Computed values

Task: estimate the ωB97X-D3(BJ) result for gaseous AsH(NHMe)2⁺ (doublet, cation of: bis(methylamino)arsine).
Answer: Hirshfeld atomic charge of As 0.48 e, Hirshfeld atomic charge of the terminal H on the As centre 0.04 e, least positive Hirshfeld charge on one methylamido ligand 0.12 e, most positive Hirshfeld charge on one methylamido ligand 0.35 e, Hirshfeld spin population on the As atom 0.27 and Hirshfeld spin population of the monatomic H ligand on the central As 0.05

Q: What does r²SCAN+rVV10 give for O2 adsorbed on the (0001) face of β-Si3N4 carrying 6.0 × 10¹⁴ cm⁻² OH and 6.0 × 10¹⁴ cm⁻² NH (coverage 0.67 per nm², intact) (remark: the surface is metastable, as it has a lower form)?
A: The net Bader charge of the adsorbate is -0.01 e, the vacuum energy level shift on adsorption is -0.04 eV and the magnitude of the net Hirshfeld spin moment on the adsorbate is 1.98 μ_B.

Q: What does RPBE on rescaled r²SCAN geometries give for a free-standing 0.8 nm diameter [100] nanowire of CuAl2 (I4/mcm) (21 atoms per repeat, as Al14Cu7, 300 K, current along the wire) (remark: not checked against measurements)?
A: The ballistic conductance at E − EF = -0.2 eV is 4.01 G₀, the ballistic conductance at E − EF = -0.1 eV is 4.08 G₀, the ballistic conductance at E − EF = +0.1 eV is 5.79 G₀ and the ballistic conductance at E − EF = +0.2 eV is 4.93 G₀.

Q: What does ωB97M-V/SMD//B3LYP-D4 with no outer waters give for [Ru(H2O)6]3+ in water (octahedral, doublet)?
A: The smallest Ru–O(water) Wiberg bond index (WBI) is 0.35 and the greatest Ru–Ow Wiberg index among the water ligands is 0.41.

Q: What does scalar-relativistic MP2 give for the isolated neutral Si–Se diatomic system (lowest electronic state found, head-on collision, by centre-of-mass energy) (remark: not checked against measurements)?
A: The r_min(E = 1000 eV) is 0.4944 Å and the r_min(E = 3000 eV) is 0.3249 Å.

Task: estimate the r²SCAN+rVV10 result for an anatase TiO2 supercell of 24 formula units with 2 Ti replaced by La and 1 O vacancy (lowest arrangement found, stress-free, space group Pmm2, the ideal anatase cell's axes a ≤ b) (remark: not checked against measurements; the anatase cell is partly reconstructed; its symmetry isn't settled).
Answer: a 3.749 Å, b 3.802 Å, cell parameter along the c axis 9.785 Å and cell volume per formula unit 34.87 Å³

Q: What does r²SCAN + a Boltzmann size-effect model give for CaNi2Si2 (I4/mmm) ((001) top surface, current along [100], single crystal with fully diffuse surfaces) (remark: not checked against measurements; its bulk resistivity comes from a calculation that missed its lab check)?
A: The square-wire resistivity at 295 K and 5 nm linewidth is 30.0 uOhm cm, the square-wire resistivity at 295 K and 10 nm linewidth is 21.8 uOhm cm and the square-wire resistivity at 295 K and 20 nm linewidth is 17.6 uOhm cm.

Task: estimate the DFT-PBEsol result for the band of the antisymmetric C-H stretch of CH3 bonded to Si (4 modes per cell) at the reacting site after the step O-H* + SiMe2(NMe2)2 → O-SiMe2(NMe2)* + HNMe2 on hydroxylated alpha-Al2O3 (0001) carrying 15.3 × 10¹⁴ bridging OH/cm² (1.4 nm² cell) (remark: not checked against measurements; the product may have lower forms).
Answer: IR intensity per cell from the dynamic dipole normal to the surface 19 km/mol

Task: estimate the DFT-r2SCAN result for a freestanding nanowire (growth direction [111], diameter 1.06 nm) of Rh (rhodium) (Fm-3m) (42 atoms per repeat) (remark: not checked against measurements; magnetic here, unlike the bulk, perhaps spuriously).
Answer: energy per atom relative to the bulk crystal at 0 K 0.888 eV atom⁻¹ and surface excess energy based on nominal area at 0 K 2.73 J m-2

Q: What does CCSD(T)-corrected RPA+rSE//r²SCAN+rVV10 give for BCl3 adsorbed on H-terminated Si(111), with one H on each top Si atom (coverage 0.87 per nm², intact) (remark: not checked against measurements)?
A: The electronic adsorption energy ΔE_ads, exothermic negative is -0.25 eV.

Q: What does LAK on r²SCAN geometries give for a Zn atom (bonded to 4 O; 3.58 Å from the defect) at an O vacancy (charge +2; the missing O was bonded to 3 In and 1 Zn; nearest metals In at 2.3 Å, Zn at 2.5 Å, In at 2.7 Å, In at 3.2 Å and In at 3.3 Å) in In-Zn-O in the amorphous phase (In:Zn at. ratio 1:2) (remark: such values missed their lab check; a learned potential made the glass; the sign means little, as η is near 1)?
A: The ⁶⁷Zn NQCC (C_Q) is -24.3 MHz.

Q: What does DFT-PBEsol give for tetragonal (P42/nmc) HfO2 with In on 6.25% of the cation sites and compensating vacancies on 1.56% of the O sites (clamped to the polar phase's (111) plane at +2% biaxial strain, in its own lowest orientation, one quasi-random Hf30In2O63 cell) (remark: not checked against measurements; the tetragonal cell is distorted, and is tetragonal only on average)?
A: The shortest edge length of the pseudo-cubic unit cell is 5.079 Å, the length of the middle pseudocubic axis is 5.103 Å and the length of the longest pseudocubic cell edge is 5.214 Å.